clean NiAl(110) surface, surface Ni atom (bonded to 6 Al and 4 Ni, and to C of the adsorbate; 0.1 Å above the adsorbate-free surface's top heavy atom; one of 2 alike) beside intact adsorbed CoCp(CO)2, 1.08 nm⁻² coverage by r²SCAN on r²SCAN+rVV10 geometries => Bader charge of Ni (ground state) -1.11 e, Bader charge of Ni (with the core hole, counting its charge) -0.48 e
bare (010) surface of NiSi (space group Pnma, b < a and b < c), surface Ni atom (bonded to H and 4 Si, and to B of the adsorbate; 0.2 Å above the adsorbate-free surface's top heavy atom) beside reacted B2H6 (split into B2H5 (on Ni and Si) and H (on Si)), 0.89 nm⁻² coverage by r²SCAN on r²SCAN+rVV10 geometries (remark: the thin slab distorts; the surface is metastable, as it has a lower form; other products may be lower) => Bader charge of Ni (ground state) -0.42 e, Bader charge of Ni (with the core hole, counting its charge) -0.04 e